Simulation summary

At the DFT (LDA) level, Ti2N2FBr (space group No. 25) shows an atomic volume of 13.8 Å3/atom.
According to DFT-PBEsol, the tantalum silicide Ta2Si (space group No. 140) (+0.5% biaxial strain parallel to (001)) has an atomic volume of 16.0 Å3/atom.